First-principles data

HSE06+D3(BJ) run on In2Ga2TeS5 (space group Cm) finished: calculated band gap = 1.83 eV